1. In5AlSb6 in C222: r2SCAN meta-GGA calculated smallest direct gap 0.330 eV
2. wurtzite BeO in P63mc: TASK calculated smallest direct gap 9.985 eV; vs measured: band gap = 10.6 eV
3. C8H9NSe in P-1: HSE06+D3(BJ) (remark: doubtful: the cell isn't fully relaxed) calculated smallest direct gap 3.049 eV
4. GeSi5 in P-3m1: SCAN calculated smallest direct gap 1.345 eV